Calculated properties

Within PBEsol (partly with r²SCAN force constants) + T-matrix and Boltzmann transport, Cr on C's site in 4H-SiC (space group P63mc) (4H polytype, quasi-cubic (k) C site, neutral, 2 unpaired electrons, Cr relaxed off the site, like an interstitial beside a vacancy, 1e20 defects/cm³) (remark: the same calculation in r2SCAN missed its lab check; leaves out scattering by the defect's spin or reorientation; from a small supercell, whose images affect the defect strongly) is found to have a mean phonon-defect scattering rate (2 THz) of 0.80 ns⁻¹, a mean phonon-defect scattering rate (3 THz) of 5.7 ns⁻¹, a mean phonon-defect scattering rate (4 THz) of 39 ns⁻¹, a mean phonon-defect scattering rate (6 THz) of 270 ns⁻¹, a mean phonon-defect scattering rate (8 THz) of 190 ns⁻¹ and a mean phonon-defect scattering rate (12 THz) of 170 ns⁻¹.